In2Ga2Se3Te (P3m1), Sn_Ga (site 2 of 2), 1 out of 8 by PBE+D3(BJ) -> substitution energy 0.9 eV
GeSi5N8 (Pm), O_N (site 5 of 8), 1 out of 16 by MACE-MPA-0 (machine-learned potential) -> substitution energy -1.7 eV
GaAl (Pm), Cd_Al (next to 8 Al and 4 Ga), 1 out of 16 by PBEsol -> substitution energy 0.4 eV
GeSi3 (R3), Bi_Ge (site 2 of 3), 1 out of 6 by PBEsol -> substitution energy 1.4 eV
CuPt-ordered InGaSb2 (R3m), Si substituting for In, 1 in 7 by RPBE (remark: doubtful) -> substitution energy 0.8 eV
Al2NP (P3m1), C_N (site 1 of 3), 1 out of 9 by SevenNet-l3i5 (machine-learned potential) -> substitution energy 2.4 eV
BiSbTe3, In_Bi in a sheet, 1 out of 4 by r²SCAN (remark: doubtful: it includes the strain energy of another functional's geometry) -> substitution energy -0.2 eV
α-Li3BN2, Si_B, 1 out of 4 by PBEsol -> substitution energy 2.8 eV